Simulation summary

According to TPSSh, Mg<sub>2</sub>CdHgZn<sub>2</sub>Te<sub>6</sub> in P2 (+2.4% biaxial strain in the (001) plane, other dimensions held) has a calculated electronic band gap of 0.86 eV.

According to LAK, Hf3ZrO2S2 in P3m1 has a calculated electronic band gap of 0.00 eV.